Calculated properties

crystal & symmetry & system & theory & result \\
\hline
BaPdO$_3$ & P6$_3$mc & - & HSE06 & ρ 6.405 g cm⁻³; mean nearest-neighbour distance 2.138 angstrom; lattice parameter along the a axis 5.736 angstrom; lattice constant c 5.309 angstrom; mean distance between the barium site and the 3 closest atoms 2.745 angstrom \\
CoGa$_2$Al$_6$ & P-62m & - & r2SCAN+rVV10 & heat of formation -0.12 eV atom⁻¹ \\
WInOBr$_4$ & C2/m & (100) in-plane biaxial strain of -1.5% & optB88-vdW & near-Fermi-level density of states (DOS, window half-width ≈ 0.2 eV) 0.804 states/eV per atom \\
CrNiF$_6$ & R-3 & - & r2SCAN & heat of formation -2.58 eV atom⁻¹ \\